YAlGe (P-6m2) by DFT (PBEsol) -> ρab (phonon-limited, 300 K) 30.19 micro-ohm cm, phonon contribution to the c-axis resistivity at room temperature 35.76 micro-ohm cm, e-ph coupling constant 0.162, electron MFP at room temperature 16.75 nm
ScRh2Si2 (I4/mmm), on the lattice of ScCu2Si2 by DFT (PBEsol) -> ρab (phonon-limited, 300 K) 17.57 micro-ohm cm, phonon contribution to the c-axis resistivity at room temperature 7.263 micro-ohm cm, e-ph coupling constant 0.233, electron MFP at room temperature 12.28 nm
Ru4CoAl5 (P4/mmm) by r2SCAN meta-GGA -> ρab (phonon-limited, 300 K) 7.966 micro-ohm cm, phonon contribution to the c-axis resistivity at room temperature 14.27 micro-ohm cm, e-ph coupling constant 0.341, electron MFP at room temperature 9.152 nm
SrAuGe3 (I4mm) by r2SCAN meta-GGA -> ρab (phonon-limited, 300 K) 16.95 micro-ohm cm, phonon contribution to the c-axis resistivity at room temperature 93.39 micro-ohm cm, e-ph coupling constant 0.482, electron MFP at room temperature 8.768 nm